DFT results

Zr3C (space group R-3m, rhombohedral), (11-20) facet, 4.9 Å slab
functional: DFT-PBEsol
surface energy: 2.20 J/m2